Computed values

Compound & Symmetry & Functional & E$_{exf}$ [meV/Å²] \\
\hline
As$_{2}$Te$_{2}$S & #166 & r2SCAN+D3 & 22.0 \\